Calculations on trigonal Al2BaHg2Mg (P-3m1) with AM05 yield a formation energy of -0.41 eV/atom.

Calculations on LaInS2 (P63/mmc) with rev-vdW-DF2 (remark: doubtful: it includes the strain energy of another functional's geometry) yield a formation energy of -1.58 eV/atom.